Simulation summary

Compound  Symmetry  Case  Method  Remark  Maximum zone-center phonon frequency (no LO-TO splitting) [1/cm]
rhombohedral AlGa4As3Sb2  R3m, #160  -  PBEsol  without LO-TO splitting  356
orthorhombic SiH3Br (silyl bromide)  Cmc21, #36  -  LDA  without LO-TO splitting  2202
Zr6PtSb2  P-62m  +2.4% biaxial strain in the (11-20) plane  SevenNet-l3i5 (machine-learned potential)  without LO-TO splitting  205
LaAlF6  Fm-3m  -  PET-MAD-S 1.6 (machine-learned potential)  without LO-TO splitting  627
hexagonal Pt2B  P63/mmc, #194  -  PET-OMat-S (machine-learned potential)  without LO-TO splitting  475
rhombohedral ScCsS2  R-3m, #166  -  PBEsol  without LO-TO splitting  319
Sc2Y  I4/mmm  -  r2SCAN  without LO-TO splitting  181
monoclinic Al2TaTi  P2/m, #10  -  PET-MAD-S 1.6 (machine-learned potential)  without LO-TO splitting  341